## orthorhombic K₂ZnSi₂O₆ (C222₁, no. 20)
r2SCAN results
rms displacement along one axis at 298 K (K): 0.138 Å
rms displacement along one axis at 298 K (Zn): 0.090 Å
rms displacement along one axis at 298 K (Si): 0.082 Å
rms displacement along one axis at 298 K (O): 0.109 Å

## triclinic CuMnO₃ (P1̄, no. 2)
r2SCAN+U results
rms displacement along one axis at 298 K (Cu): 0.071 Å
rms displacement along one axis at 298 K (Mn): 0.056 Å
rms displacement along one axis at 298 K (O): 0.070 Å

## orthorhombic BaSrMgBi₂ (Cmc2₁, no. 36)
r2SCAN+rVV10 results
rms displacement along one axis at 298 K (Ba): 0.135 Å
rms displacement along one axis at 298 K (Sr): 0.115 Å
rms displacement along one axis at 298 K (Mg): 0.123 Å
rms displacement along one axis at 298 K (Bi): 0.114 Å

## orthorhombic FeTaO₄ (Pbcn, no. 60)
r2SCAN+U results
rms displacement along one axis at 298 K (Fe): 0.070 Å
rms displacement along one axis at 298 K (Ta): 0.056 Å
rms displacement along one axis at 298 K (O): 0.072 Å

## Au (Fm-3m)
r2SCAN results
rms displacement along one axis at 298 K (Au): 0.107 Å

## tetragonal Ba₃Cu₃Sc₄O₁₂ (I4/mcm, no. 140)
r2SCAN results
rms displacement along one axis at 298 K (Ba): 0.094 Å
rms displacement along one axis at 298 K (Cu): 0.074 Å
rms displacement along one axis at 298 K (Sc): 0.064 Å
rms displacement along one axis at 298 K (O): 0.090 Å

## monoclinic Sb₂O₅ (C2/c, no. 15)
r2SCAN results
rms displacement along one axis at 298 K (Sb): 0.055 Å
rms displacement along one axis at 298 K (O): 0.075 Å

## orthorhombic BeSnN₂ (Pna2₁, no. 33)
r2SCAN results
rms displacement along one axis at 298 K (Be): 0.072 Å
rms displacement along one axis at 298 K (Sn): 0.059 Å
rms displacement along one axis at 298 K (N): 0.064 Å